Calculated properties

Fe2Co7Pt3 (Cm) / r²SCAN (remark: doubtful: it relaxed to a cell whose proportions differ from the given one's by over 8%) / V/N 12.3 Å³ per atom
Co3Pd2Fe3 (P3m1), keeping the Co3Pd2Ge3 lattice / r2SCAN+rVV10 / density of states within about 0.2 eV of the Fermi energy 0.688 states/eV per atom / spin polarization near the Fermi level -60.03 % / highest spin magnetic moment among all atomic sites 3.196 μB / orbital moment of the most magnetic element 0.051 μB
Fe7Ni2 (P-3m1) / PET-OMat-S (machine-learned potential) (remark: without LO-TO splitting) / highest phonon wavenumber at q = 0 (without LO–TO splitting) 265 1/cm
CuZnInSe3 (Cm) / r²SCAN / incompressibility 62 GPa
SrPdAl2 (P21/m) / OFR2 / calculated band-gap energy 0.00 eV
MnRh2Si (Fm-3m) / SevenNet-0 (machine-learned potential) / V/N 13.5 Å³ per atom
Cs2CuTlF6 (Fm-3m) / GGA-PBEsol / density of states within about 0.2 eV of the Fermi energy 0.290 states/eV per atom / spin polarization near the Fermi level -70.05 % / highest spin magnetic moment among all atomic sites 0.302 μB
ZrNbHg6 (Amm2) / r²SCAN / V/N 20.7 Å³ per atom